DFT results

[DFT (PBEsol)] MnFeAl2(110) surface (No. 63), thickness t = 4.1 Å: total magnetic moment per atom = 1.15 Bohr magnetons per atom
[DFT (PBEsol)] Ag2NiGaF8 (Cmmm): total magnetic moment per atom = 0.10 Bohr magnetons per atom
[DFT (PBEsol)] Fe2Co2Ni5Au3 (No. 8): total magnetic moment per atom = 1.00 Bohr magnetons per atom
[rVV10] FePd2O6 (No. 162), 2D sheet, N = 2 layers: total magnetic moment per atom = 0.22 Bohr magnetons per atom